Task: estimate the PBEsol on r2SCAN+rVV10 geometries result for a polar o-phase (Pca21) Hf0.5Zr0.5O2 (101) film with 8 layers of metal ions and vacuum on both sides ([001] polar axis, Hf and Zr on alternating atomic planes, H2O adsorbed on both surfaces at 4 per 37 Å² each) (remark: not checked against measurements).
Answer: E(parent bulk) − E(monoclinic P21/c bulk) 55.2 meV per cation

Task: estimate the LDA on r2SCAN+rVV10 geometries result for a free-standing (001) film of 8 cation layers cut from polar orthorhombic (Pca21) HfO2 (polar axis c, in-plane lattice relaxed, with areas as cut, bare, faces named by its polarization as cut) (remark: not checked against measurements).
Answer: E(parent bulk) − E(monoclinic P21/c bulk) 48.6 meV per cation

Q: What does r2SCAN on r2SCAN+rVV10 geometries give for a free-standing (111) slab of cubic (Fm-3m) ZrO2 with 5 cation layers (45 Å² surface cell, 2 H2O added to each of the top and bottom faces) (remark: not checked against measurements)?
A: The E(parent bulk) − E(monoclinic P21/c bulk) is 167.6 meV per cation.